Rb4LuSbCl12 [P4/mmm], 121Sb Mössbauer spectrum; r2SCAN+rVV10; δ_IS (Sb, rel. to InSb): 4.49 mm/s; e²qQ for Sb: 0.72 mm/s; V_zz at the Sb nucleus: -1.65 ×10²¹ V/m²; Sb-site field-gradient asymmetry parameter: 0.00
AgSc2Y [Pnma, No. 62]; r2SCAN meta-GGA; interband imaginary permittivity ε″ at 3 eV: 7.4; interband imaginary permittivity ε″ at 5 eV: 4.1
RbAgO [I4/mmm]; r2SCAN meta-GGA; average atomic basin volume of rubidium from Bader analysis: 27.2 Å3; average atomic basin volume of silver from Bader analysis: 28.7 Å3; average atomic basin volume of oxygen from Bader analysis: 15.3 Å3
RaFe2S3 [Amm2]; HSE06 hybrid DFT; calculated energy gap: 2.16 eV
CuInMgRh [Pmmm, No. 47]; r2SCAN meta-GGA; CIELAB lightness L*: 74; a*: 4; CIELAB b*: 3; C* (CIELAB color): 5
AgAsPt5 [P4/mmm, No. 123]; r2SCAN meta-GGA (remark: metallic, and in good metals electrons carry most of the heat); K/μ: 3.72; longitudinal acoustic velocity: 4.07 km s⁻¹; shear sound velocity: 1.81 km s⁻¹; average sound velocity: 2.04 km s⁻¹; T_Debye: 240 K; lower limit of lattice thermal conductivity: 0.67 W/mK
ZnV2O(PO4)2 [Pnma]; r2SCAN+U; electron effective mass along the b axis: 2.0 mₑ
C14H11DyN2O11 [P-1, No. 2]; r2SCAN+rVV10; bulk modulus B_0: 29 GPa
Ca2Pd5Sn [I4mm, No. 107]; HSE06 hybrid DFT; calculated energy gap: 0.00 eV
Zr2TiZn5 [I4/mmm]; r2SCAN meta-GGA; interband imaginary permittivity ε″ at 3 eV: 14; interband imaginary permittivity ε″ at 5 eV: 8.8
CaGa2Pt4 [P4_2/mnm, No. 136]; r2SCAN meta-GGA; modulus of rigidity (G): 52.4 GPa; Young's modulus: 142 GPa; Poisson's ratio: 0.36; density ρ: 13.2 g/cc; bulk modulus: 163 GPa; elastic anisotropy index Aᵁ: 0.87
NaCmBr4 [P-1, No. 2]; r2SCAN+rVV10; mean atomic volume: 29.8 Å^3/atom